Computed values

Q: What does rev-vdW-DF2 give for the HfCl adsorbate on the Si termination of HfSi(210) (axis convention b < c < a)?
A: The shortest bond from adsorbate Hf to surface Si is 2.50 Å, the shortest bond from adsorbate Hf to surface Hf is 3.09 Å, the shortest bond from adsorbate Cl to surface Hf is 2.72 Å and the Hf-Cl bond length within the adsorbate is 2.44 Å.